Calculations on LaY2F3At6 (Cm) with PET-MAD-S 1.6+D3(BJ) (machine-learned potential) yield a mean atomic volume of 30 Å³ per atom.
Calculations on ordered Mn3In0.5Ga0.5C (Fm-3m) (-1% strain applied along the [001] axis) with PET-OMat-S (machine-learned potential) (remark: without LO-TO splitting) yield a highest phonon wavenumber at q = 0 (without LO–TO splitting) of 681 cm-1.
Calculations on Ti2NbAu (Fm-3m) with optB86b-vdW yield an E_form of -0.3 eV atom⁻¹.
With rVV10, we obtain for C2BiO3 (C2/m) a mean atomic volume of 14 Å³ per atom.